{"compound": "ordered AuBr₀.₅I₀.₅", "space_group": "R3m, no. 160", "method": "PBEsol", "volume [Å³ per atom]": 31}